cubic CsMnO2 [Fd-3m, #227]; r2SCAN; electronic DOS in a window of about ±0.2 eV centered on the Fermi energy 0.281 states/eV per atom; spin polarization near the Fermi level 100 %; maximum local spin moment 3.396 μ_B
tetragonal LiNbO3 [P4mm, #99]; HSE06; calculated band gap Eg 3.49 eV [experimental value: LiNbO3 (R3c): band gap = 4.0 eV (approximate)]
tetragonal Cu3Sn [I4/mmm, #139]; r2SCAN; formation energy from the elements 0.07 eV per atom [experimental value: Cu3Sn (phase not stated): formation enthalpy = -8 kcal/mol (298 K)]
hexagonal MgInB4 [P6/mmm, #191]; LDA; electronic DOS in a window of about ±0.2 eV centered on the Fermi energy 0.187 states/eV per atom
tetragonal C2HgN2 [I-42d, #122], +4.5% shear strain between [110] and [001]; GLLB-SC; calculated minimum vertical band gap 7.623 eV
D019 WIr3, -0.8% biaxial strain in the (11-20) plane; MACE-MPA-0 (machine-learned potential); E_strain 4.979 meV/atom; mean biaxial stress (tension positive) -6.888 GPa
rhombohedral TaTi3Si4C8 [R3m, #160], at 2 GPa; r2SCAN; cell volume per atom 11.7 Å^3/atom
orthorhombic Fe2Mn [Immm, #71]; r2SCAN (remark: not the ground state); total magnetic moment per atom 3.08 μ_B/atom
triclinic C8H12O4 [P-1, #2]; DD-r2SCANH; calculated band gap Eg 7.47 eV
Mg5HgSTe5 [Pmm2], on the lattice of Cd5HgSTe5; TPSSh; calculated band gap Eg 1.92 eV
tetragonal La2Pd4GaAl3 [P-4m2, #115], -3.6% uniaxial strain along [001]; PET-OMAD-S (machine-learned potential); E_strain 0.955 meV/atom; uniaxial stress (tension positive) -0.743 GPa
tetragonal CuZrF6 [I4/m, #87]; SevenNet-l3i5 (machine-learned potential); lowest zone-center optical phonon frequency (negative if imaginary) -31.75 1/cm
Zr4Mn2Ir4NiPtAl4 [I-42m]; AM05; calculated band gap Eg 0.00 eV
Be2SnGePAs3 [P1], on the lattice of Be2SnPbPAs3; HSE06; average distance from each atom to its closest neighbor 2.336 Å; mean distance d_avg of the 4 nearest atoms from the Ge site 2.475 Å
Ga4Se3S [P63mc], -1.2% uniaxial strain along [1-100]; r2SCAN+D3(BJ); calculated minimum vertical band gap 1.647 eV
rhombohedral Ag3TeS3F [R3m, #160]; r2SCAN; mh* (harmonic average over directions) 0.737 m0; arithmetic mean of the Voigt and Reuss shear moduli 4.45 GPa; E_Hill 12.88 GPa; elastic stiffness constant C11 58.90 GPa; elastic stiffness constant C12 33.87 GPa
rhombohedral CaAlSbS [R3m, #160]; PBEsol; cell volume per atom 29.9 Å^3/atom
tetragonal RuNiSi [P4/nmm, #129], on the lattice of PtNiSi; optB88-vdW; total magnetic moment per atom 0.25 μ_B/atom
rhombohedral PdNi3GeSi3 [R3, #146], -2% uniaxial strain along [11-20]; SevenNet-0 (machine-learned potential); E_strain 1.036 meV/atom; uniaxial stress (tension positive) -1.369 GPa
cubic NaVBr6 [F-43m, #216]; TASK (remark: doubtful); mh* (harmonic average over directions) 1.312 m0
monoclinic Fe2Pt3Pd7 [C2/m, #12], +5.4% shear strain between [010] and [100]; mTASK; total magnetic moment per atom 0.83 μ_B/atom
monoclinic SnS [P2_1/m, #11]; AFQMC; cohesion energy 3.721 eV per atom [experimental value: SnS (Pnma): cohesive energy = 682 kJ/mol (heats of formation)]
monoclinic ZnPb2Sn3Te5Se [Cm, #8]; r2SCAN; cell volume per atom 33.2 Å^3/atom
trigonal Mg8SSe7 [P3m1, #156], -4.5% biaxial strain in the (0001) plane, other dimensions held; HSE06; conduction-band effective mass 0.22 m0